First-principles data

compound	case	functional	remark	log10 of the uptake rate on bare Si over that on dried SiO2 (400 °C)
bare Si(100), with buckled dimers (p(2×2)) versus dried amorphous SiO2, with strained, exposed Si and 1.4 free OH per nm²	initial uptake of Si2H6 with no inhibitor, p_precursor = 10 Pa	transition-state theory on r2SCAN+rVV10 (no better than guessing on published processes)	this method missed its lab check on sticking probabilities; first steps on ideal surfaces, not a film's selectivity; one patch of a glass that a learned potential made; the slab has a lower form; this approach missed its lab check on selectivity; uptake on dried SiO2 may be too low	4.4